First-principles data

Hf$_{2}$O (space group P-3m1) | LAK | mean atomic volume: 15.7 Å3/atom